Computed values

Q: What does B3LYP-D4/C-PCM give for the first intermediate in the aqueous cleavage of the Si-O bond of SiF3-OSi(NH2)3 (a cluster model of silicon oxynitride) by water (3 further explicit waters, in pure water, associative path; at this point: adduct)?
A: The Si–O distance to the leaving group is 1.624 Å.

Q: What does B3LYP-D4/C-PCM give for the third transition state in the aqueous cleavage of the Si-O bond of Si(OSiH3)2F-OSiH3 (a cluster model of SiO2) by HF with HCl (3 further explicit waters, etchant at 1 mol/L, its parts already together, associative path; at this point: Si-O breaks)?
A: The Si–O distance to the leaving group is 2.265 Å and the imaginary frequency magnitude is 134 cm-1.